At the LAK on r2SCAN geometries level, a Zn atom (bonded to 4 O; 3.88 Å from the defect) at an O vacancy holding one H (charge -1; as H on metal; the missing O was bonded to 1 In, 1 Ga and 1 Zn; nearest metals Zn at 1.6 Å, In at 2.0 Å, Ga at 2.5 Å, Zn at 3.1 Å and Zn at 3.5 Å) in a-InGaZnO4 (cooling rate 270 K/ps) (remark: such values missed their lab check; a learned potential made the glass; it may ionize in a larger cell; metals trap two of the electrons, and in HSE06 such forms are almost never as stable as charge +1; includes a lasting rearrangement of the glass; the sign means little, as η is near 1) shows an electric quadrupole interaction constant C_Q(⁶⁷Zn) of 30.0 MHz.